Calculated properties

Compound  Functional  Remark  Stretched Rh-F bond length in the TS geometry (bond breaking) [Å]  Modulus of the imaginary harmonic frequency of the transition structure on a rigid slab [cm⁻¹]  q_ads(TS), net Bader charge [e]  Zero-point energy contribution to the forward activation barrier [eV]
RhF4* ⟶ RhF3* + F* at the Si-terminated (011) facet of RhSi (MnP structure type, lattice constants b < a < c)  rev-vdW-DF2  the saddle is mainly another motion than the bond's breaking; further bonds break past the saddle  2.17  12  -1.91  -0.01
Rh(C2H5)F3* → Rh(C2H5)F2* + F* on Al/Rh-terminated RhAl(110)  rev-vdW-DF2  -  4.00  56  -2.18  -0.03
RhF5* → RhF4* + F* on Rh(111)  rev-vdW-DF2  -  2.49  156  -1.48  -0.04